First-principles data

Calculations on a plutonium dodecaboride(001) slab (Fm-3m) (d_slab = 11.1 Å) with PBEsol+SOC yield a DOS near E_F (about ±0.2 eV) of 0.362 states/eV per atom, a largest on-site spin moment of 4.059 Bohr magnetons and a highest atom-resolved orbital moment m_L in absolute value of 1.485 Bohr magnetons. Calculations on a slab cut parallel to the (001) plane of Nb2W (≈10 Å thick, Nb → Si substitution at the outermost Nb sites) with vdW-DF yield a DOS near E_F (about ±0.2 eV) of 0.599 states/eV per atom. With HSE06 hybrid DFT, we obtain for the (100) surface of TaFePt2 (I4/mmm) (5.7 Å film) a DOS near E_F (about ±0.2 eV) of 0.474 states/eV per atom, a spin polarization P close to the Fermi level of 1.25 % and a largest on-site spin moment of 3.551 Bohr magnetons. Calculations on VAu (P21/m) with HSEsol+SOC yield a DOS near E_F (about ±0.2 eV) of 0.595 states/eV per atom and a mean magnitude of the group velocity on the Fermi surface of 4.644 10⁵ m/s. Calculations on the (100) surface of TaNb2Mo5 (I4/mmm) (4.5 Å film) with r2SCAN+SOC (remark: doubtful) yield a DOS near E_F (about ±0.2 eV) of 1.271 states/eV per atom. With GGA-PBEsol, we obtain for a MoVC2(10-10) slab (P-3m1) (d_slab = 12.4 Å) a DOS near E_F (about ±0.2 eV) of 0.626 states/eV per atom. With GGA-PBEsol, we obtain for a BaGa3Al(100) slab (I4mm) (d_slab = 6.8 Å) a DOS near E_F (about ±0.2 eV) of 0.554 states/eV per atom. With HSE06 hybrid DFT, we obtain for a slab cut parallel to the (110) plane of SrTl (roughly 8 angstroms thick) a DOS near E_F (about ±0.2 eV) of 0.736 states/eV per atom. Calculations on a Hf2PdNi3Al2(11-20) slab (P3m1) (d_slab = 10.2 Å) with DFT-LDA yield a DOS near E_F (about ±0.2 eV) of 0.701 states/eV per atom. With r2SCAN meta-GGA, we obtain for V3Ru2 (P4/mmm) a DOS near E_F (about ±0.2 eV) of 1.067 states/eV per atom. With r2SCAN+rVV10, we obtain for Bi3Se4 (R-3m) a DOS near E_F (about ±0.2 eV) of 0.379 states/eV per atom. Calculations on the (100) surface of MoSi2-type Au2Al (I4/mmm) (11.7 Å film) with MVS yield a DOS near E_F (about ±0.2 eV) of 0.241 states/eV per atom. With r2SCAN meta-GGA, we obtain for the (100) surface of TiVO4 (Pmma) (3.8 Å film) a DOS near E_F (about ±0.2 eV) of 0.248 states/eV per atom and a spin polarization P close to the Fermi level of 96.84 %. Calculations on Mo2CoNiSi2 (R3m) with GGA-PBEsol yield a DOS near E_F (about ±0.2 eV) of 1.017 states/eV per atom, a G_H of 66.57 GPa, a Hill-averaged Young's modulus of 181.1 GPa, an elastic stiffness coefficient c11 of 306.7 GPa, an elastic stiffness coefficient c12 of 169.5 GPa and an elastic stiffness coefficient c13 of 175.8 GPa. Calculations on a V7W2Mo2(001) slab (C2/m) (d_slab = 17.1 Å) with HSE06 hybrid DFT yield a DOS near E_F (about ±0.2 eV) of 0.675 states/eV per atom. With r2SCAN meta-GGA, we obtain for the (100) surface of MgY2S3 (I4/mmm) (7.6 Å film) (remark: doubtful) a DOS near E_F (about ±0.2 eV) of 0.357 states/eV per atom. Calculations on the (110) surface of MgPd2Sb (Fm-3m) (6.8 Å film) with GGA-PBEsol yield a DOS near E_F (about ±0.2 eV) of 0.542 states/eV per atom. Calculations on a Ni7Zn3(010) slab (C2/m) (d_slab = 3.6 Å) with HISS (remark: doubtful: the cells may be in different spin or electronic states, so their differences needn't come from the stated change) yield a DOS near E_F (about ±0.2 eV) of 0.216 states/eV per atom, a spin polarization P close to the Fermi level of -4.15 % and a largest on-site spin moment of 0.960 Bohr magnetons. With r2SCAN meta-GGA, we obtain for a Ru5RhPt2(11-20) slab (P3m1) (d_slab = 4.1 Å) a DOS near E_F (about ±0.2 eV) of 1.569 states/eV per atom. Calculations on the (010) surface of WTi2VC4 (C2/m) (7.5 Å film) with GGA-PBEsol yield a DOS near E_F (about ±0.2 eV) of 0.457 states/eV per atom. With GAM, we obtain for a Ba4IrCuZn2(11-20) slab (P-6m2) (d_slab = 4.4 Å) (remark: doubtful) a DOS near E_F (about ±0.2 eV) of 0.904 states/eV per atom. With N12, we obtain for a Rh5Zn4Si(101) slab (P4/mmm) (d_slab = 8.7 Å) a DOS near E_F (about ±0.2 eV) of 0.644 states/eV per atom. Calculations on an Ag4Cu3(001) slab (I4/mmm) (d_slab = 12.6 Å) with SCAN+rVV10 yield a DOS near E_F (about ±0.2 eV) of 0.268 states/eV per atom. Calculations on the (100) surface of Pt8PdCu2 (C2/m) (13.4 Å film) with HSE06 hybrid DFT yield a DOS near E_F (about ±0.2 eV) of 0.806 states/eV per atom. Calculations on a VAl12(001) slab (Im-3) (d_slab = 7.5 Å) with HSE06 hybrid DFT (remark: doubtful) yield a DOS near E_F (about ±0.2 eV) of 0.295 states/eV per atom. Calculations on a Pd7Au5(100) slab (C2/m) (d_slab = 19.2 Å) with GAM yield a DOS near E_F (about ±0.2 eV) of 1.161 states/eV per atom. With optB88-vdW, we obtain for a Ti3TaAl2C2(11-20) slab (P3m1) (d_slab = 6.1 Å) a DOS near E_F (about ±0.2 eV) of 0.660 states/eV per atom. Calculations on Au5In (P2/m) with DFT-LDA yield a DOS near E_F (about ±0.2 eV) of 0.306 states/eV per atom. Calculations on a (110) film of Zr2MnRh (about 11 Å thick, with Ti for the outermost Mn) with r2SCAN meta-GGA yield a DOS near E_F (about ±0.2 eV) of 0.719 states/eV per atom, a spin polarization P close to the Fermi level of 25.82 % and a largest on-site spin moment of 1.464 Bohr magnetons. Calculations on Ag3Cu2 (P4mm) with MS-PBEl yield a DOS near E_F (about ±0.2 eV) of 0.300 states/eV per atom. Calculations on a Heusler MgNi2In(110) slab (d_slab = 6.5 Å) with DFT-LDA yield a DOS near E_F (about ±0.2 eV) of 0.637 states/eV per atom. With DFT-LDA, we obtain for the (10-10) surface of La2Cu6P3 (P-62m) (12.4 Å film) (remark: doubtful) a DOS near E_F (about ±0.2 eV) of 0.356 states/eV per atom.